Computed values

Crystal & Symmetry & Case & Functional & Result \\
\hline
3C-SiC & F-43m & B on Si's site next to N on C's site, 3C polytype, charge 0, C3v symmetry, atom: the defect's N, with 3 Si as neighbours & r²SCAN & on-site force constant (stiffest axis, with all other atoms held) 25.8 eV/Å²; on-site force constant (middle axis, with all other atoms held) 25.6 eV/Å²; on-site force constant (softest axis, with all other atoms held) 10.8 eV/Å² \\
2H-MoS$_{2}$ & - & defect pair of a fluorine substitutional on sulfur and a nitrogen substitutional on sulfur, 2H polytype, at the measured lattice, charge -1, Cs symmetry, atom: the defect's N, with 3 Mo as neighbours & r²SCAN & on-site force constant (stiffest axis, with all other atoms held) 17.1 eV/Å²; on-site force constant (middle axis, with all other atoms held) 16.9 eV/Å²; on-site force constant (softest axis, with all other atoms held) 14.1 eV/Å² \\
MgO & Fm-3m & C on O's site, charge +4, C3v symmetry, atom: the defect's C, with 3 O and 4 Mg as neighbours & r²SCAN & on-site force constant (stiffest axis, with all other atoms held) 31.8 eV/Å²; on-site force constant (middle axis, with all other atoms held) 23.8 eV/Å²; on-site force constant (softest axis, with all other atoms held) 23.8 eV/Å² \\
alpha-SnO & P4/nmm & defect pair of a nitrogen substitutional on oxygen and a hydrogen interstitial defect, charge 0, C1 but nearly Cs symmetry, atom: the defect's H, with 1 N as neighbours & r²SCAN & on-site force constant (stiffest axis, with all other atoms held) 37.7 eV/Å²; on-site force constant (middle axis, with all other atoms held) 3.70 eV/Å²; on-site force constant (softest axis, with all other atoms held) 1.11 eV/Å²; harmonic zero-point energy with H less that with D 83 meV \\
ZnO & - & phosphorus substitutional on oxygen, charge -1, C3v symmetry, atom: the defect's P, with 4 Zn as neighbours & r²SCAN & on-site force constant (stiffest axis, with all other atoms held) 16.4 eV/Å²; on-site force constant (middle axis, with all other atoms held) 16.2 eV/Å²; on-site force constant (softest axis, with all other atoms held) 15.5 eV/Å² \\
diamond-cubic Ge & Fd-3m & As on Ge's site next to N on Ge's site, at the measured lattice, charge 0, C3v symmetry, atom: the defect's N, with 3 Ge as neighbours & r²SCAN & on-site force constant (stiffest axis, with all other atoms held) 15.7 eV/Å²; on-site force constant (middle axis, with all other atoms held) 15.6 eV/Å²; on-site force constant (softest axis, with all other atoms held) 2.74 eV/Å² \\
θ-Al$_{2}$O$_{3}$ & - & defect pair of a nitrogen substitutional on oxygen and a silicon substitutional on aluminum, charge 0, at a 4-fold site of O, Cs symmetry, atom: the defect's Si, with 1 N and 3 O as neighbours & r²SCAN & on-site force constant (stiffest axis, with all other atoms held) 46.3 eV/Å²; on-site force constant (middle axis, with all other atoms held) 41.3 eV/Å²; on-site force constant (softest axis, with all other atoms held) 34.4 eV/Å² \\
A-La$_{2}$O$_{3}$ & - & aluminum substitutional on lanthanum, charge +1, C1 but nearly Cs symmetry, atom: the defect's Al, with 4 O as neighbours & r²SCAN & on-site force constant (stiffest axis, with all other atoms held) 25.0 eV/Å²; on-site force constant (middle axis, with all other atoms held) 23.7 eV/Å²; on-site force constant (softest axis, with all other atoms held) 20.1 eV/Å² \\
argutite (GeO$_{2}$) & - & defect pair of a gallium substitutional on germanium and a silicon substitutional on germanium, charge -1, C2v symmetry, atom: the defect's Si, with 6 O as neighbours & r²SCAN & on-site force constant (stiffest axis, with all other atoms held) 34.5 eV/Å²; on-site force constant (middle axis, with all other atoms held) 26.6 eV/Å²; on-site force constant (softest axis, with all other atoms held) 15.9 eV/Å² \\
polar orthorhombic HfO$_{2}$ & Pca2$_{1}$ & defect pair of a titanium substitutional on hafnium and a hydrogen interstitial defect, charge 0, C1 symmetry, atom: the defect's H, with 1 O, 1 Ti and 1 Hf as neighbours & r²SCAN & on-site force constant (stiffest axis, with all other atoms held) 45.9 eV/Å²; on-site force constant (middle axis, with all other atoms held) 2.81 eV/Å²; on-site force constant (softest axis, with all other atoms held) 2.06 eV/Å²; harmonic zero-point energy with H less that with D 91 meV \\
zinc-blende Si$_{0.5}$Ge$_{0.5}$ & - & defect pair of a boron substitutional on silicon and an antimony substitutional on silicon, an ordered alloy, charge 0, Cs symmetry, atom: the defect's B, with 4 Ge as neighbours & r²SCAN & on-site force constant (stiffest axis, with all other atoms held) 11.9 eV/Å²; on-site force constant (middle axis, with all other atoms held) 11.3 eV/Å²; on-site force constant (softest axis, with all other atoms held) 11.1 eV/Å² \\
2H-WSe$_{2}$ & - & defect pair of a nitrogen substitutional on selenium and an oxygen substitutional on selenium, 2H polytype, at the measured lattice, charge -1, C3v symmetry, atom: the defect's O, with 3 W and 1 N as neighbours & r²SCAN & on-site force constant (stiffest axis, with all other atoms held) 20.6 eV/Å²; on-site force constant (middle axis, with all other atoms held) 10.9 eV/Å²; on-site force constant (softest axis, with all other atoms held) 10.8 eV/Å² \\